DFT results

Compound; Space group; Theory; Result
MnSi2; I4/mmm; r²SCAN; "max. atomic moment 1.43 Bohr magnetons; volume magnetization μ0M 0.00 T; abs(P(EF)) 0.00 %; magnetic energy difference ΔE = E_other − EFM (lowest-energy other order) -19.3 meV per magnetic atom"
MgAl2(CN2)4; R-3m; HSE06; theoretical min. direct gap 3.35 eV